Calculated properties

formula; symmetry; functional; calculated band gap Eg [eV]
Ga3Ge3HNa4O13; Cc; HSE06 hybrid DFT; 4.89